{"compound": "a 4-atom Ni cluster on bare GaN(10-10)", "system": "lowest heaped or upright form", "method": "r²SCAN+rVV10", "shortest Ni-Ni distance within the cluster [Å]": 2.24, "shortest distance to a surface N atom [Å]": 1.90, "net Bader charge on the cluster [e]": 0.41, "net Hirshfeld spin moment on the cluster [μB]": 2.1, "adhesion energy against the free cluster frozen in this shape (positive if bound) [eV]": 5.93}
{"compound": "a 3-atom Ni cluster on monolayer MoSe2", "system": "lowest flat-lying form", "method": "r²SCAN+rVV10", "shortest Ni-Ni distance within the cluster [Å]": 3.22, "shortest distance to a surface Se atom [Å]": 2.19, "net Bader charge on the cluster [e]": 0.67, "net Hirshfeld spin moment on the cluster [μB]": 0.0, "adhesion energy against the free cluster frozen in this shape (positive if bound) [eV]": 6.57}
{"compound": "nickel cluster containing 6 atoms, supported on copper(111)", "system": "most stable of the structures adsorbed flat", "method": "r²SCAN+rVV10", "shortest Ni-Ni distance within the cluster [Å]": 2.37, "shortest distance to a surface Cu atom [Å]": 2.37, "net Bader charge on the cluster [e]": -0.01, "net Hirshfeld spin moment on the cluster [μB]": 4.8, "adhesion energy against the free cluster frozen in this shape (positive if bound) [eV]": 10.43}
{"compound": "Ni_5/W2N(001), tetragonal β-Mo2N prototype, unterminated", "system": "most stable of the structures adsorbed flat", "method": "DFT-PBEsol", "remark": "the surface is metastable, as it has a lower form", "shortest Ni-Ni distance within the cluster [Å]": 2.55, "shortest distance to a surface N atom [Å]": 1.83, "net Bader charge on the cluster [e]": -1.43, "net Hirshfeld spin moment on the cluster [μB]": 0.0, "adhesion energy against the free cluster frozen in this shape (positive if bound) [eV]": 20.09}
{"compound": "4-atom nickel cluster on an unsupported MoS2 monolayer with one out of 16 upper-layer S atoms missing", "system": "most stable structure that is 3D or stands on the surface", "method": "r²SCAN+rVV10", "shortest Ni-Ni distance within the cluster [Å]": 2.30, "shortest distance to a surface S atom [Å]": 2.23, "net Bader charge on the cluster [e]": 0.60, "net Hirshfeld spin moment on the cluster [μB]": 2.4, "adhesion energy against the free cluster frozen in this shape (positive if bound) [eV]": 7.36}
{"compound": "a 3-atom Ni cluster on bare AlN(10-10)", "system": "lowest flat-lying form", "method": "r²SCAN+rVV10", "shortest Ni-Ni distance within the cluster [Å]": 2.24, "shortest distance to a surface N atom [Å]": 1.90, "net Bader charge on the cluster [e]": -0.35, "net Hirshfeld spin moment on the cluster [μB]": 2.1, "adhesion energy against the free cluster frozen in this shape (positive if bound) [eV]": 6.13}
{"compound": "nickel cluster containing 3 atoms, supported on tungsten(110)", "system": "most stable of the structures adsorbed flat", "method": "r²SCAN+rVV10", "shortest Ni-Ni distance within the cluster [Å]": 2.51, "shortest distance to a surface W atom [Å]": 2.37, "net Bader charge on the cluster [e]": -1.12, "net Hirshfeld spin moment on the cluster [μB]": 0.0, "adhesion energy against the free cluster frozen in this shape (positive if bound) [eV]": 11.13}
{"compound": "adsorbed nickel cluster of 5 atoms on the clean Ta-terminated θ-TaN(0001) surface", "system": "most stable structure that is 3D or stands on the surface", "method": "DFT-PBEsol", "shortest Ni-Ni distance within the cluster [Å]": 2.27, "shortest distance to a surface Ta atom [Å]": 2.39, "net Bader charge on the cluster [e]": -2.07, "net Hirshfeld spin moment on the cluster [μB]": 0.0, "adhesion energy against the free cluster frozen in this shape (positive if bound) [eV]": 15.40}